Mn3O12Se4 (P-1) | r2SCAN+U+rVV10 | exfoliation energy (E_exf): 22.4 meV Å⁻²